Computed values

Crystal; System; Method; Remark; Result
amorphous SiO2 with 4.1 OH per nm²; reaction O-H* + SiPh(OMe)3 → O-SiPh(OMe)2* + MeOH (first ligand exchange), 1.45 nm² cell; rev-vdW-DF2//r2SCAN+rVV10; "not checked against measurements; one patch of a glass that a learned potential made"; "precursor-state adsorption energy before reaction (negative = bound) -1.38 eV; energy of the separated products relative to the separated reactants -0.84 eV; energy change from the separated reactants to the separated products, at the energetically preferred site found -0.95 eV; reaction energy excluding product desorption (separated reactants to adsorbed products) -1.20 eV; energy required to desorb the gaseous product 0.35 eV"
OH-functionalized Si(100)-(2×1) with one OH/H pair on each dimer, identically oriented throughout the row; reaction O-H* + SiH(NMe2)3 → O-SiH(NMe2)2* + HNMe2 (first ligand exchange), 1.18 nm² surface cell; r2SCAN+rVV10; not checked against measurements; "energy of adsorption of the unreacted species (exothermic taken as negative) -0.82 eV; reaction energy with reactants and products at infinite separation -1.18 eV; E_rxn at the preferred site among those considered (non-interacting reactants to non-interacting products) -1.25 eV; energy change on going from infinitely separated reactants to surface-bound products, before any desorb -1.60 eV; ΔE_des (gaseous product) 0.42 eV"